amorphous phase of In-Ga-Zn-O with 2:3:1 cation stoichiometry, O atom (bonded to 3 Ga; 3.40 Å from the defect) at interstitial H (charge -1; as H on metal; nearest metals Ga at 1.6 Å, In at 2.2 Å, Ga at 3.0 Å, Zn at 3.0 Å and Ga at 3.3 Å) by r2SCAN (remark: such values missed their lab check; a learned potential made the glass; usually not the lowest form at this charge; includes a lasting rearrangement of the glass) → C_Q(¹⁷O) 5.63 MHz, electric-field-gradient (EFG) asymmetry η 0.21
Rh(cod)Cp adsorbed on Rh(111), cod: 1,5-cyclooctadiene by rev-vdW-DF2 (remark: this method missed its lab check) → formation energy (against Rh(cod)Cp(g)) -1.54 eV, E_form (ref. Rh(s), CH4(g), H2(g)) 12.39 eV
bare GaN(10-10), surface Ga atom (bonded to 3 N, and to Cl of the adsorbate; 0.1 Å below the adsorbate-free surface's top heavy atom) beside reacted SiH2Cl2 (split into ClH2Si (on Ga and N) and Cl (on Ga)), coverage 1.01 per nm² by HSE06 ΔSCF on r2SCAN+rVV10 geometries (remark: its lab check passed, but had no case like this; other products may be lower) → ΔEB(Ga 2p3/2) relative to the substrate line 0.47 eV
MgO [Fm-3m], vanadium (V, which isn't a vacancy) on Mg's site by HSE06 (remark: this method missed its lab check on levels) → PL band width W(300 K) for hole capture by the 0 state 0.77 eV
H loss from cyclo[CH2CH2CH2CH2CH]* to the surface, giving cyclo[CH2CH2CH2CHCH]* + H*, on N/Ti-terminated TiN(100) by harmonic transition-state theory on RPBE//rev-vdW-DF2 → log10 k_fwd (s⁻¹) at 200 °C 3.2, log10 k_fwd (s⁻¹) at 300 °C 5.0, log10 k_fwd (s⁻¹) at 400 °C 6.3, base-10 logarithm of the per-site reverse rate constant in s⁻¹ at 300 °C and unit coverages 8.3
monoclinic indium gallium zinc oxide [P2/m, No. 10], Pt_{Ga}, Ga and Zn ordered in rows, charge +2, spin 1/2, about C1 symmetry, nucleus: Ga with 5 O at 1.85 to 2.17 Å, 3.45 Å from the atom with the most spin by DD-PBE0 on HSE06 geometries → nuclear quadrupole coupling constant (NQCC) of gallium-69 21.8 MHz, integrated spin magnetization in the atom's Voronoi volume 0.009 electrons
SiMe3Cl adsorbed on Si(111), with one H on each top Si atom, intact molecule, surface coverage 0.87 nm^-2 by rev-vdW-DF2//r2SCAN+rVV10 (remark: not checked against measurements) → adsorption energy, negative when adsorption is favourable -0.29 eV
gaseous Rh(NH3), name: amminerhodium by binary-encounter-Bethe (BEB) theory on Hartree-Fock orbitals with an ωB97M-V threshold (remark: not checked against measurements; Hartree-Fock's electronic state may differ from DFT's) → peak electron-impact total ionization cross section (TICS) 9.57 Å², energy of the electron-impact ionisation cross-section maximum 67 eV
the aqueous cleavage of the Si-Si bond of SiH(OH)-SiH2 in the ring SiH(OH)(SiH2)3 (a cluster model of amorphous silicon) by OH⁻, 3 further explicit waters, etchant at 1 mol/L, associative path by ωB97M-V/SMD//B3LYP-D4 (remark: this method missed its lab check) → electronic complexation energy (reactant complex minus separated reactants) -77.6 kJ mol⁻¹, TS1 electronic energy relative to the free reactants (Si-O bond forms) -41.9 kJ mol⁻¹, ΔE_elec of the first intermediate (adduct) vs. separated reactants -86.2 kJ mol⁻¹, electronic energy of TS2 (Si–Si bond cleavage) relative to separated reactants -78.3 kJ mol⁻¹, electronic energy of the bond-cleaved second intermediate (new substituent at the center) measured from the reactants at infinite separation -136.0 kJ mol⁻¹, electronic energy of TS3 (2 H transfers) relative to the separated reactants -98.5 kJ mol⁻¹
bare, unpassivated (0001) surface of the α polymorph of Al2O3, O atom (in C3H5O2; bonded to C, and to Al of the surface) of reacted EtCOOH (split into C3H5O2 (on Al) and H (on O)), adsorbate coverage of 0.73 per nm² by PBEsol ΔSCF on r2SCAN+rVV10 geometries (remark: other products may be lower) → O 1s core-electron binding energy (CEBE) from the adsorbate-free substrate's vacuum level on a scale anchored to one measured line 537.53 eV, ΔEB(O 1s) relative to the substrate line 2.07 eV
zirconium–niobium neutral-atom pair in isolation, ΔE = E_pair − ΣE_atom, lowest electronic state identified by scalar-relativistic PBE0 (remark: not checked against measurements) → interatomic potential at 1.3 Å 42.62 eV, interatomic potential at 1.4 Å 24.37 eV, interatomic potential at 1.5 Å 12.84 eV, interatomic potential at 1.6 Å 5.730 eV, interatomic potential at 1.8 Å -1.116 eV, interatomic potential at 2 Å -3.026 eV
zincblende Si0.5Ge0.5, H_{i}, atomically ordered alloy, net magnetization 1 μB/cell (q = 0), 0 μB/cell (q = -1) by r2SCAN (remark: one charge is never the lowest (negative U); depends on the cell's size; from an extrapolated curve; such values missed their lab check) → relaxation energy in charge state 0, from the equilibrium geometry of charge state -1 0.04 eV, Huang–Rhys factor S for relaxation in charge state 0 from the geometry of charge state -1 2.3
the gas-phase dissociation MoCp2Me⁻ → MoCpMe⁻ + Cp by ωB97M-V//ωB97X-D3(BJ) (remark: not checked against measurements) → dissociation energy (T = 0 K) 4.33 eV
amorphous In-Zn-O with In:Zn = 1:3, O atom (neighbours Zn at 2.04 Å (which has 4 O), In at 2.15 Å (5 O), In at 2.18 Å (5 O), In at 2.26 Å (6 O)), non-defective cell, melt-quench realization 4, spectrum broadened by 1 eV, photon energies calibrated using the experimental ZnO peak by r2SCAN with a full core hole (remark: such values missed their lab check; a learned potential made the glass) → oxygen K-edge XAS onset (0.25 Mb cross-section threshold) 532.01 eV, spectral centroid Ec of the oxygen K-edge absorption in the range 528 to 548 eV 538.12 eV, position of the 1st of 3 absorption peaks at the O K edge 533.6 eV, energy of the 2nd of 3 maxima in the oxygen K-edge X-ray absorption spectrum 537.3 eV, O K-edge photoabsorption peak location (no. 3 of 3) 546.9 eV
orthorhombic Hf0.5Zr0.5O2 between W(001) electrodes, O atom (bonded to 1 Hf at 1.94 Å and 1 Zr at 2.11 Å with an angle of 152°; 4.1 Å into the orthorhombic Hf0.5Zr0.5O2 from the electrode's outer plane that the polarization points away from) in a stack by r2SCAN ΔSCF (remark: atoms' shifts narrowly missed their lab check; one small model of the interface; the oxide's binding energies are probably too high) → O 1s CEBE (zero at EF, scale calibrated to one measured line) 529.85 eV
AlN(0001) with 0.75 ML NH2 and 0.25 ML NH3 together capping every top Al atom, O atom (bonded to C and Al; accepting 2 H bonds from N) of intact adsorbed AlMe2(OiPr), adsorbate coverage of 1.00 per nm² by r2SCAN ΔSCF on r2SCAN+rVV10 geometries (remark: not checked against measurements; the slab has an unscreened polarization field) → shift in oxygen 1s binding energy from that of oxygen bonded to carbon and aluminum in dimethylaluminium isopropoxide vapour -1.95 eV, initial-state part of the O 1s shift (relative to O bonded to C and Al in gaseous AlMe2(OiPr)) -0.90 eV, final-state (screening) part of the O 1s shift (relative to O bonded to C and Al in gaseous AlMe2(OiPr)) -1.05 eV